Calculated properties

Cr3(PO4)2 [P21/c] was studied in r²SCAN+U, where its magnetization M equals 0.00 Bohr magnetons per atom.
Within r²SCAN+rVV10, orthorhombic CuLaSrTe₃ [No. 62] is found to have a minimum copper–tellurium bond distance d_min of 2.62 angstrom, a minimum lanthanum–tellurium bond distance d_min of 3.17 angstrom and a minimum strontium–tellurium bond distance d_min of 3.36 angstrom.
CaGeSi [R-3m] was studied in r2SCAN, where its real part of the relative permittivity at 633 nm equals 17 and its Im(ε) at 633 nm equals 15.
tetragonal Ag₂CuPd₅ [No. 139] was studied in r2SCAN (remark: elastically unstable), where its C11 equals 146 GPa, its C12 equals 163 GPa, its C13 equals 146 GPa, its C33 equals 181 GPa, its C44 equals 77.5 GPa and its C66 equals 107 GPa.
Within r2SCAN, orthorhombic Zn₄Ag₄Sr₃ [No. 71] is found to have a real part of the relative permittivity at 633 nm of -13 and an Im(ε) at 633 nm of 9.7.
Within r2SCAN, trigonal ordered ScPd₂Ga₀.₅Al₀.₅ [No. 164] is found to have a ρλ along the worst axis of 17.1 ×10⁻¹⁶ Ω m².
orthorhombic Ni₂Sc₃Y [No. 26] was studied in r2SCAN, where its minimum scandium–nickel bond distance d_min equals 2.53 angstrom and its minimum yttrium–nickel bond distance d_min equals 2.82 angstrom.
monoclinic Sn₂Cu₂Ba [No. 12] was studied in r2SCAN, where its nearest-neighbour spacing d(Cu–Cu) equals 2.58 angstrom, its minimum copper–tin bond distance d_min equals 2.61 angstrom and its minimum barium–copper bond distance d_min equals 3.34 angstrom.